Simulation summary

r²SCAN predicts that ScNi4Ir (F-43m) has a Re(ε) at 633 nm of -6.6 and an ε″(633 nm) of 24. r²SCAN predicts that MnZn2Ga (I4/mmm) has a Re(ε) at 633 nm of 5.8 and an ε″(633 nm) of 22. r²SCAN gives TbIr2Ge2 (P4/nmm) a Re(ε) at 633 nm of -1.1 and an ε″(633 nm) of 16. r²SCAN predicts that HfTi2Mn (Immm) has a Re(ε) at 633 nm of 9.3 and an ε″(633 nm) of 31. r²SCAN gives HfTiMoPt (F-43m) a Re(ε) at 633 nm of 1.8 and an ε″(633 nm) of 27. r²SCAN predicts that Sc4Ir3In (P4/mmm) has a Re(ε) at 633 nm of -3.5 and an ε″(633 nm) of 10. r²SCAN predicts that TmAg2In (Fm-3m) has a Re(ε) at 633 nm of -0.83 and an ε″(633 nm) of 24. r²SCAN gives BaMgAgSn2 (I-4m2) a Re(ε) at 633 nm of 4.7 and an ε″(633 nm) of 14. r²SCAN gives ScCo2P2 (P4/nmm) a Re(ε) at 633 nm of 6.8 and an ε″(633 nm) of 16. r²SCAN gives Ir3Te2Se4 (C2/m) a Re(ε) at 633 nm of 18 and an ε″(633 nm) of 17. r²SCAN gives Mg8Pt2Ag (C2/m) a Re(ε) at 633 nm of -21 and an ε″(633 nm) of 15. r²SCAN predicts that SrMg2Rh (Cmcm) has a Re(ε) at 633 nm of -8.7 and an ε″(633 nm) of 15. r²SCAN gives TiNbAl (P6_3/mmc) a Re(ε) at 633 nm of -0.18 and an ε″(633 nm) of 26. r²SCAN gives ScIrSn2 (Cmcm) a Re(ε) at 633 nm of 1.2 and an ε″(633 nm) of 25. r²SCAN gives Sr2Cu4SnGe3 (P-4m2) a Re(ε) at 633 nm of -7.8 and an ε″(633 nm) of 8.1. r²SCAN gives Mg4InBi (P4/mmm) a Re(ε) at 633 nm of 27 and an ε″(633 nm) of 22. r²SCAN predicts that Zr4Sn2CN (P-3m1) has a Re(ε) at 633 nm of 3.6 and an ε″(633 nm) of 15. r²SCAN gives Heusler Pd2TiIn a Re(ε) at 633 nm of 5.9 and an ε″(633 nm) of 16. r²SCAN predicts that MgIrCuAl (F-43m) has a Re(ε) at 633 nm of -9.9 and an ε″(633 nm) of 9.0. r²SCAN predicts that Ta4VSi3 (I4/mcm) has a Re(ε) at 633 nm of 3.4 and an ε″(633 nm) of 27. r²SCAN predicts that MgPt3B (C2) has a Re(ε) at 633 nm of -1.1 and an ε″(633 nm) of 24. r²SCAN predicts that FeRh5Ga2 (I4/mmm) has a Re(ε) at 633 nm of -6.5 and an ε″(633 nm) of 30. r²SCAN predicts that Ti2Ta2C3 (C2/m) has a Re(ε) at 633 nm of 4.4 and an ε″(633 nm) of 21. r²SCAN predicts that NiRu4Ir4 (I4/mmm) has a Re(ε) at 633 nm of -30 and an ε″(633 nm) of 40.